{"formula": "Y3CBi", "sg": "Pm-3m, cubic", "xc": "DFT (r2SCAN)", "occupied Bi 6p band center relative to the Fermi level [eV]": -3.57}
{"formula": "ordered Y3CSe1.5S0.5", "sg": "C2/m, monoclinic", "xc": "DFT (r2SCAN)", "occupied S 3p band center relative to the Fermi level [eV]": -5.33}
{"formula": "C8H6Br2I3S6", "sg": "Cmcm, orthorhombic", "xc": "r2SCAN+rVV10", "occupied I 5p band center relative to the Fermi level [eV]": -2.38, "Br 4p orbital occupancy per atom": 4.9, "occupied Br 4p band center relative to the Fermi level [eV]": -4.40}
{"formula": "TlNa6Sb4", "sg": "C2/c, monoclinic", "xc": "r2SCAN+rVV10", "occupied Sb 5p band center relative to the Fermi level [eV]": -2.17}
{"formula": "K2Pu2VS6", "sg": "C2/m", "xc": "r2SCAN+rVV10", "occupied V 3d band center relative to the Fermi level [eV]": -1.58, "S 3p orbital occupancy per atom": 4.6, "occupied S 3p band center relative to the Fermi level [eV]": -2.86}
{"formula": "AuSc4C2As", "sg": "P-6m2, hexagonal", "xc": "DFT (r2SCAN)", "occupied As 4s band center relative to the Fermi level [eV]": -10.69, "As 4p orbital occupancy per atom": 3.9, "occupied As 4p band center relative to the Fermi level [eV]": -2.64}
{"formula": "Y5CTe4", "sg": "I4, tetragonal", "xc": "r2SCAN+rVV10", "occupied Te 5p band center relative to the Fermi level [eV]": -4.26}
{"formula": "La3BaSe4", "sg": "Cmmm, orthorhombic", "xc": "r2SCAN+rVV10", "occupied Se 4p band center relative to the Fermi level [eV]": -4.27}
{"formula": "Na2Ag2UTe4", "sg": "C2/m", "xc": "r2SCAN+rVV10", "occupied Te 5s band center relative to the Fermi level [eV]": -11.30, "Te 5p orbital occupancy per atom": 4.6, "occupied Te 5p band center relative to the Fermi level [eV]": -2.74}
{"formula": "MgLa3Ba3Se8", "sg": "R-3m, rhombohedral", "xc": "r2SCAN+rVV10", "occupied Se 4p band center relative to the Fermi level [eV]": -3.49}
{"formula": "ordered La3SbSe1.5S0.5", "sg": "C2/m, monoclinic", "xc": "r2SCAN+rVV10", "occupied Sb 5p band center relative to the Fermi level [eV]": -2.44, "Se 4p orbital occupancy per atom": 4.5, "occupied Se 4p band center relative to the Fermi level [eV]": -4.32, "S 3p orbital occupancy per atom": 4.5, "occupied S 3p band center relative to the Fermi level [eV]": -4.57}
{"formula": "PtNb2Se4S2", "sg": "C2/m, monoclinic", "xc": "r2SCAN+rVV10", "occupied S 3p band center relative to the Fermi level [eV]": -3.33}